## AuSn4 (C2/c), Sb substituting for Sn, 1 in 24
GGA-PBEsol results
substitution energy: 0.21 eV

## BAs, Si substituting for B in a sheet, substituted fraction x = 1/16
GGA-PBE results
substitution energy: 0.90 eV

## GeSb2Se2Te2, Bi substituting for Te (site 1 of 2) in a sheet, substituted fraction x = 1/8
r2SCAN+rVV10 results
substitution energy: 0.72 eV

## Ge3Si3N8 (C2), B substituting for Si (site 2 of 2), 1 in 6
WC results
remark: doubtful: it includes the strain energy of another functional's geometry
substitution energy: 2.35 eV

## Zn2SSe (P3m1), Al substituting for Zn (next to 1 S and 3 Se), 1 in 18
PET-OMat-S (machine-learned potential) results
substitution energy: 0.12 eV

## cubic Ge3N4 (I-43d, #220), Sb substituting for Ge, substituted fraction x = 1/12
MACE-MPA-0 (machine-learned potential) results
substitution energy: 2.13 eV

## PtS (P42/mmc), Cl substituting for S, under -0.75% of biaxial strain in the (001) plane, 1 in 16
GGA-PBEsol results
substitution energy: 1.67 eV

## alpha-Ta, substitutional W impurity, substituted fraction x = 1/32
GGA-PBEsol results
substitution energy: -0.17 eV

## trigonal SnSi5C6 (P3m1, #156), B substituting for Si (site 1 of 5), substituted fraction x = 1/15
GGA-PBE results
substitution energy: 1.92 eV

## MgAg6Zn (P4/mmm), Cd substituting for Mg, 1 in 4
PET-OMat-S (machine-learned potential) results
substitution energy: 0.46 eV

## wurtzite CdS (P6_3mc, #186), As substituting for S, substituted fraction x = 1/18
PET-OMat-S+D3(BJ) (machine-learned potential) results
substitution energy: 2.22 eV

## monoclinic MoIrCuAl6 (Cm, #8), Au substituting for Cu, substituted fraction x = 1/4
GGA-PBE results
remark: doubtful: it includes the strain energy of another functional's geometry
substitution energy: -0.79 eV

## filled skutterudite LaOs4P12, Te substituting for P, substituted fraction x = 1/24
MACE-MPA-0 (machine-learned potential) results
substitution energy: 1.53 eV

## NbSTe (P-6m2), N substituting for S, 1 in 8
PET-OMAD-S (machine-learned potential) results
remark: doubtful: it includes the strain energy of another functional's geometry
substitution energy: 1.42 eV

## rhombohedral GaAlPAs (R3m, #160), In substituting for Al, substituted fraction x = 1/7
GGA-PBEsol results
substitution energy: 0.76 eV

## sperrylite (PtAs2), Co substituting for Pt, substituted fraction x = 1/8
MACE-MPA-0+D3(BJ) (machine-learned potential) results
substitution energy: 1.09 eV

## cubic Zn4TeSe3 (P-43m, #215), Li substituting for Zn, substituted fraction x = 1/16
GGA-PBE results
substitution energy: -0.04 eV

## trigonal SrSi2 (P-3m1, #164), As substituting for Si, substituted fraction x = 1/18
GGA-PBEsol results
substitution energy: 0.01 eV

## orthorhombic TiSi (Cmmm, #65), Ta substituting for Ti, substituted fraction x = 1/16
GGA-PBEsol results
substitution energy: 0.66 eV

## hexagonal Ca3VCAs2 (P-6m2, #187), Lu substituting for vanadium, substituted fraction x = 1/4
GGA-PBEsol results
substitution energy: -1.69 eV

## zinc-blende ZnS (F-43m, #216), Cu substituting for Zn, substituted fraction x = 1/16
MACE-MPA-0+D3(BJ) (machine-learned potential) results
substitution energy: 1.55 eV

## rhombohedral ZrWCO (R3m, #160), Nb substituting for Zr, substituted fraction x = 1/7
GGA-PBE results
remark: doubtful: it includes the strain energy of another functional's geometry
substitution energy: 1.01 eV

## CdZnO2 (P-4m2), Al substituting for Zn, 1 in 8
SevenNet-l3i5 (machine-learned potential) results
substitution energy: -3.84 eV

## tetragonal Bi2Se (I4_1/amd, #141), P substituting for Se, substituted fraction x = 1/8
GGA-PBEsol results
substitution energy: 1.05 eV